DFT results

α-cristobalite SiO₂(101) with 4.9 single Si-OH groups per nm², reaction O-SiMe(OMe)2* + O3 → O-Si(OMe)2(OOOMe)* (oxidant's insertion; following O-H* + SiMe(OMe)3 → O-SiMe(OMe)2* + MeOH; the grafted Si is bonded to one O of the surface), periodic surface cell, 1.63 nm² by rev-vdW-DF2//r2SCAN+rVV10 (remark: not checked against measurements; a spin crossing wasn't calculated; one determinant describes ozone poorly; other bonds change too) => barrier height referenced to the adsorbed state 1.00 eV, E_TS − E(separated reactants) 0.75 eV, ΔE‡_rev 3.28 eV, ΔE‡_overall, largest rise from any state to a subsequent one 1.00 eV